DFT results

formula  space group  theory  shortest interlayer contact distance d_min [Å]
NiNbSe2  P21/c  r2SCAN+rVV10  3.60
V3SCl7  Cm  r2SCAN+U+rVV10  3.57